Ge3SSeTe (space group P3m1), neutral Se monovacancy, relative to the pure elements, supercell of 24 atoms by LAK (remark: doubtful: it includes the strain energy of another functional's geometry) -> formation enthalpy 1.21 eV